Simulation summary

Formula	Space group	Functional	ΔH$_{f}$ [eV/atom]
ZrAu$_{3}$	Pmmn, No. 59	r²SCAN	-0.5
LiMgCdAlS4	Pc	r2SCAN+rVV10	-1.3
MgRu30Zn4Si	C2/m	r²SCAN	0.0
LaTmSe$_{3}$	Cmcm, No. 63	r2SCAN+rVV10	-2.3
CuHf$_{3}$S$_{6}$	P-31m, No. 162	r²SCAN	-1.5
Ag$_{7}$ZnGa$_{7}$ReTe$_{4}$S$_{12}$	P1, No. 1	r²SCAN	-0.4
Sr$_{2}$CaSbBO$_{3}$	P6$_{3}$/mmc, No. 194	r²SCAN	-2.6
AgIn$_{2}$GaTe$_{3}$Se$_{2}$	P1, No. 1	r2SCAN+rVV10	-0.5
Ta$_{3}$HgC$_{2}$S$_{2}$	R-3m, No. 166	r²SCAN	-0.8
Ba$_{2}$Pt$_{4}$CuSb$_{3}$	C2, No. 5	r²SCAN	-0.8
Bi(OH)2F	P2_1/m, #11	r2SCAN+D4	-1.5
IrCu2Zn	C2/m	r²SCAN	0.0
Mg$_{27}$Cd$_{8}$PoTe$_{36}$	Pm, No. 6	HSEsol	-0.9
AcAl3	Cmcm	r²SCAN	-0.4
Be3GePN5	C2	r²SCAN	-1.0
CsNi20N4	P4/mmm	r²SCAN	0.1
Co$_{3}$NiGa$_{2}$	P4/mmm, No. 123	r²SCAN	-0.2
TaWC2	P63/mmc	r²SCAN	-0.2
Ag$_{2}$GeSeS$_{2}$	Cmc2$_{1}$, No. 36	r2SCAN+rVV10	-0.3
BeZnSi2As4	I-4	r²SCAN	-0.3
Ba7SiO4(BO3)3Br	P63mc	r2SCAN+rVV10	-3.1
Lu$_{2}$Zn$_{6}$Th$_{2}$O$_{6}$S$_{7}$	P-4m2, No. 115	r²SCAN	-2.3
Sr3Ru2O9	R-3m	r²SCAN	-2.0
Lu$_{7}$AgGe$_{4}$O$_{20}$	C2/c, No. 15	r²SCAN	-2.8
Y3Rh2	P4/mbm	PBEsol	-0.7
V14Cd3C7	P-3m1	PBEsol	-0.4
TiNb$_{7}$N$_{12}$	Pmm2, No. 25	r²SCAN	-1.1
Ba$_{2}$CdS$_{2}$F$_{2}$	P4$_{2}$/nmc, No. 137	r²SCAN	-2.7
Gd$_{2}$V$_{2}$O$_{2}$Se$_{3}$	P3m1, No. 156	r²SCAN	-2.3
CdIn2GeN4	I-42m	HSE06	0.1
Pt2Ti13N12	P-3m1	r²SCAN	-1.8
CuInTeS	I2$_{1}$2$_{1}$2$_{1}$, No. 24	r2SCAN+rVV10	-0.4